When Zr4RuAlC2 (space group P-6m2, No. 187) is calculated with MS1, the mean density of states in a window of roughly ±0.4 eV centred on EF is 0.522 states/eV per atom. When Sb incorporated on the Te sublattice (next to 2 Nb and 1 V) in a sheet of Nb3VTe8 (with 4.17% antimony) is calculated with DFT-PBEsol (remark: not the ground state; doubtful: the cells may differ in a second way, such as a distortion that only some of them made, so their differences needn't come from the stated change), the mean density of states in a window of roughly ±0.4 eV centred on EF is 0.499 states/eV per atom, the near-EF spin polarization is -4.46 %, the M_tot per cell is 0.148 Bohr magnetons and the maximum local spin moment is 0.664 Bohr magnetons. When a (110)-oriented surface of PtGe2 (space group Pnnm, No. 58) (12.7-Å-thick slab) is calculated with DFT-HSE06, the mean density of states in a window of roughly ±0.4 eV centred on EF is 0.263 states/eV per atom. We ran BEEF-vdW on Se substituting for O (site 3 of 3) in La3SnO3 (space group P-1) (1 in 12) (remark: doubtful) and found that its mean density of states in a window of roughly ±0.4 eV centred on EF is 0.241 states/eV per atom. When a neutral O interstitial in Ca6Al2O (space group C2/m) (36-atom cell) is calculated with DFT-PBEsol, the mean density of states in a window of roughly ±0.4 eV centred on EF is 0.665 states/eV per atom. When a neutral Mg-site vacancy in MgY4Ga3 (space group P4/mmm, No. 123) (32-atom supercell) is calculated with DFT-r2SCAN, the mean density of states in a window of roughly ±0.4 eV centred on EF is 0.543 states/eV per atom. When beta-LiSn is calculated with optPBE-vdW, the mean density of states in a window of roughly ±0.4 eV centred on EF is 0.276 states/eV per atom. When a neutral Sn antisite on the Ag site in Ag3Sn (space group P63/mmc, No. 194) (24-atom supercell) is calculated with DFT (LDA), the mean density of states in a window of roughly ±0.4 eV centred on EF is 0.279 states/eV per atom. We ran r2SCAN+D3(BJ) on a neutral Zr interstitial in HfZrTiTe6 (space group P3m1, No. 156) (36-atom supercell) and found that its mean density of states in a window of roughly ±0.4 eV centred on EF is 0.433 states/eV per atom. When a neutral Zr vacancy (site 3 of 3) in YZr5N6 (space group C2/m) (36-atom cell) is calculated with SG4, the mean density of states in a window of roughly ±0.4 eV centred on EF is 0.250 states/eV per atom. We ran DFT-r2SCAN on a neutral Zn-on-Si antisite in BaZn2GeSi (space group I4mm) (25-atom cell) and found that its mean density of states in a window of roughly ±0.4 eV centred on EF is 0.212 states/eV per atom. When a neutral Al-site vacancy in Sc2IrAl (space group Fm-3m, No. 225) (32-atom supercell) is calculated with r2SCAN+SOC, the mean density of states in a window of roughly ±0.4 eV centred on EF is 0.405 states/eV per atom. When SrRh6GeAs3 (space group P-6m2, No. 187) is calculated with SG4, the mean density of states in a window of roughly ±0.4 eV centred on EF is 0.472 states/eV per atom. We ran DFT (LDA) on a neutral Ca vacancy in CaCo2SiGe (space group I4mm) (25-atom cell) and found that its mean density of states in a window of roughly ±0.4 eV centred on EF is 0.557 states/eV per atom. When Al2B6P2Sb5As (space group Cm, No. 8) is calculated with DFT-PBEsol, the mean density of states in a window of roughly ±0.4 eV centred on EF is 0.153 states/eV per atom. When Ir4AgCu (space group Amm2, No. 38) is calculated with vdW-DF-cx, the mean density of states in a window of roughly ±0.4 eV centred on EF is 1.205 states/eV per atom. We ran TASK on Si incorporated on the As sublattice (site 3 of 3) in Ca2TiNi3As4 (space group C222, No. 21) (1/12 substitution) (remark: doubtful: the average over energy may be far from the value at the Fermi level itself, and can even change the other way) and found that its mean density of states in a window of roughly ±0.4 eV centred on EF is 0.410 states/eV per atom. When Ga incorporated on the Al sublattice (next to 6 Al, 3 Co, 4 Ir and 1 Rh) in Ir2RhCoAl4 (space group R-3m, No. 166) (1/16 substitution) is calculated with DFT-PBEsol, the mean density of states in a window of roughly ±0.4 eV centred on EF is 0.380 states/eV per atom. When S incorporated on the N sublattice in ordered Ta0.5Nb0.5N (space group P-3m1, No. 164) (with 25% sulfur) is calculated with DFT-PBEsol, the mean density of states in a window of roughly ±0.4 eV centred on EF is 0.418 states/eV per atom. We ran DFT-PBEsol on a neutral C interstitial in Y6In2CO (space group Fm-3m) (30-atom cell) and found that its mean density of states in a window of roughly ±0.4 eV centred on EF is 0.394 states/eV per atom. When RhCo5Ni2 (space group Pmmn, No. 59) is calculated with DFT-r2SCAN, the mean density of states in a window of roughly ±0.4 eV centred on EF is 0.717 states/eV per atom, the near-EF spin polarization is -64.75 % and the maximum local spin moment is 2.028 Bohr magnetons. When a neutral Pt-site vacancy in PtAu7 (space group Fm-3m, No. 225) (32-atom supercell) is calculated with DFT-HSE06, the mean density of states in a window of roughly ±0.4 eV centred on EF is 0.237 states/eV per atom. When SrCu2SnSb2 (space group P-3m1, No. 164) is calculated with MVS, the mean density of states in a window of roughly ±0.4 eV centred on EF is 0.152 states/eV per atom. When Hf incorporated on the Nb sublattice (14-fold site) in Nb3GaC (space group Cmcm, No. 63) (1/18 substitution) is calculated with optPBE-vdW, the mean density of states in a window of roughly ±0.4 eV centred on EF is 0.468 states/eV per atom.